Calculated properties

Crystal & Theory & Result \\
\hline
orthorhombic SrCaSn (100) covered by cubic YZn (110), fit 3 & r2SCAN+rVV10 & shortest distance across 3.01 Å; interface dipole 1.60 eV \\
Pm-3m MgAu(110) on Pnma BaSi2O5(100), fit 2 & r2SCAN+rVV10 & shortest distance across 2.04 Å; interface dipole 3.01 eV \\
trigonal BiPO$_4$ (10$\bar{1}$0) covered by γ-AgI (110) & r2SCAN+rVV10 & shortest distance across 2.42 Å \\
Pm-3m LaSn3(110) on R3m BaTiO3(11-20) & r2SCAN+rVV10 & shortest distance across 2.32 Å; interface dipole -0.226 eV \\
tetragonal MoO$_2$ (100) covered by L12 ThRh$_3$ (100), fit 2 & r2SCAN+rVV10 & shortest distance across 2.13 Å \\
tetragonal Cu$_2$ZnGeSe$_4$ (001) covered by orthorhombic HfSi$_2$ (010) & r2SCAN+rVV10 & shortest distance across 2.46 Å; interface dipole -0.380 eV \\
rhombohedral MoS$_2$ (0001) covered by trigonal Sb$_2$Te (0001) & r2SCAN+rVV10 & shortest distance across 3.43 Å; interface dipole -0.572 eV \\
R-3m As(0001) on P63/mmc MoSe2(0001) & r2SCAN+rVV10 & shortest distance across 3.49 Å; interface dipole 0.135 eV \\
tetragonal Ca$_4$As$_2$O (001) covered by fcc Cu (100) & r2SCAN+rVV10 & shortest distance across 2.52 Å; interface dipole 2.11 eV \\
pyrite-type RuSe$_2$ (100) covered by B2 HoMg (100) & r2SCAN+rVV10 & shortest distance across 2.53 Å; interface dipole -1.63 eV \\
rhombohedral B$_6$As (10$\bar{1}$1) covered by tetragonal MoO$_2$ (100) & r2SCAN+rVV10 & shortest distance across 1.44 Å; interface dipole 0.357 eV \\
orthorhombic AlGaN$_2$ (010) [wurtzite (10-10)] covered by rhombohedral MoB$_2$ (10$\bar{1}$4) & r2SCAN+rVV10 & shortest distance across 1.56 Å; interface dipole 0.825 eV \\